At the G0W0@HSE06 with spin-orbit coupling level, cubic OsTaAs (#216) (start: HSE06) shows a G0W0 class margin of 0.92 eV, an E_inv (G0W0, negative for inverted bands) of 0.92 eV and a lasting inversion energy from one-shot GW of 0.92 eV. At the G0W0@HSE06 with spin-orbit coupling level, orthorhombic BiAgCa (#62) (start: HSE06) shows a G0W0 class margin of 0.46 eV, an E_inv (G0W0, negative for inverted bands) of -0.46 eV and a lasting inversion energy from one-shot GW of -0.46 eV. According to G0W0@HSE06 with spin-orbit coupling, trigonal In2SbAs (#156) (start: HSE06) has a G0W0 class margin of 0.28 eV, an E_inv (G0W0, negative for inverted bands) of -0.53 eV and a lasting inversion energy from one-shot GW of -0.28 eV. According to G0W0@HSE06 with spin-orbit coupling, cubic PdMgTe (#216) (start: HSE06) has a G0W0 class margin of 0.59 eV, an E_inv (G0W0, negative for inverted bands) of -1.43 eV and a lasting inversion energy from one-shot GW of -0.59 eV. At the G0W0@HSE06 with spin-orbit coupling level, tetragonal BeGe5Sb2 (#115) (start: HSE06) shows a G0W0 class margin of 0.76 eV and an E_inv (G0W0, negative for inverted bands) of 0.76 eV. At the G0W0@HSE06 with spin-orbit coupling level, NaSrCd2GeBi (P21/m) (start: HSE06) shows a G0W0 class margin of 0.34 eV, an E_inv (G0W0, negative for inverted bands) of -0.37 eV and a lasting inversion energy from one-shot GW of -0.34 eV. According to G0W0@HSE06 with spin-orbit coupling, rhombohedral In2SrGe2As2 (#166) (start: HSE06) has a G0W0 class margin of 0.30 eV, an E_inv (G0W0, negative for inverted bands) of -0.30 eV and a lasting inversion energy from one-shot GW of -0.30 eV. At the G0W0@HSE06 with spin-orbit coupling level, rhombohedral Bi4In3ZnLi (#160) shows a G0W0 class margin of 0.01 eV.